clean (-111)-oriented monoclinic ZrO2 surface, surface Zr atom (bonded to 6 O, and to N of the adsorbate; 0.9 Å below the adsorbate-free surface's top heavy atom; one of 3 alike) beside the adsorbed product of the step Hf(NMe2)4 → Hf(NMe2)3* + NMe2*, θ = 0.75 nm⁻²
functional: r²SCAN+rVV10
remark: the product may have lower forms
shortest Zr–O bond: 2.03 Å
longest Zr–O bond: 2.39 Å
Zr–N bond length to the adsorbate: 2.34 Å